## C15 Al2Sc (Fd-3m)
DFT (PBEsol) results
average formation energy E_f for a vacancy set: 1.78 eV

## Zn3CdHg4Mg8S16 (I-4m2), (114)-oriented surface
DFT (r2SCAN) results
specific surface energy: 0.5 J/m^2